Computed values

t-Hf₀.₇₅Zr₀.₂₅O₂:Mg (P42/nmc) with 6.25% Mg on the cation sublattice and 3.12% charge-compensating V_O on the O sublattice, stress-free, Hf₂₃Zr₇Mg₂O₆₂ SQS supercell, one configuration by r²SCAN+rVV10 (remark: the tetragonal cell is distorted, and is tetragonal only on average) -> theoretical density 9.096 g/cm^3, effective polar vibrational mode frequency 254 1/cm
(110)-stacked superlattice of MgO and ZnO, both in the sodium chloride structure, 2 and 2 cation planes in turn, stress-free, space group Pmmn, pseudocubic axes a ≤ b, single domain at 0 K and fixed strain by GGA-PBEsol (remark: not checked against measurements; r2SCAN+rVV10 misses the rise in permittivity seen in real (Be,Mg)O films) -> dielectric constant κ normal to the layers, averaged over the field range ±1 MV/cm 14.9, out-of-plane polarisation induced by a field of 1 MV/cm 1.23 μC cm⁻², stored energy density at an out-of-plane field of 1 MV/cm 0.62 J/cm³
bare α-Al2O3(1-102), etch step *Al + *OH + HCl(g) → *Al-Cl + H2O(g) (HCl turning OH into H2O; once the site has reacted with 1 HCl), 1.22 nm² cell by r²SCAN+rVV10 (remark: not checked against measurements; a higher saddle may lie on the way; the saddle covers only a later part of the step; the saddle covers only part of the step) -> Ea,rev (from adsorbed products) 0.48 eV
amorphous Ga₂O₃, O atom (bonded to 3 Ga; 2.42 Å from the defect) at an O vacancy (charge +2; the missing O was bonded to 3 Ga; nearest metals Ga at 1.6 Å, Ga at 2.1 Å, Ga at 2.2 Å, Ga at 3.1 Å and Ga at 3.3 Å) by r²SCAN (remark: such values missed their lab check; a learned potential made the glass; includes a lasting rearrangement of the glass) -> ¹⁷O C_Q 5.57 MHz, ηQ 0.73